Calculated properties

DFT-r2SCAN run on ScCm2TaO7 [Imma] finished: 5d orbital population per Ta atom (occupied states) = 2.3, DOS-weighted average of E − E_VBM over occupied Ta 5d states = -4.79 eV, 2p orbital population per O atom (occupied states) = 4.9, DOS-weighted average of E − E_VBM over occupied O 2p states = -3.08 eV